Simulation summary

With PBEsol, we obtain for V2SnO6 (space group C2/c) (remark: without LO-TO splitting) a highest phonon wavenumber at q = 0 (without LO–TO splitting) of 884 cm^-1.
With r2SCAN, we obtain for GaCsNH (space group P3m1) (remark: without LO-TO splitting) a highest phonon wavenumber at q = 0 (without LO–TO splitting) of 1628 cm^-1.
Calculations on ZnZr5 (space group P-62m) with PBEsol (remark: without LO-TO splitting) yield a highest phonon wavenumber at q = 0 (without LO–TO splitting) of 191 cm^-1.
With r2SCAN, we obtain for Mn3Co4Si (space group I4/mmm) (remark: without LO-TO splitting) a highest phonon wavenumber at q = 0 (without LO–TO splitting) of 353 cm^-1.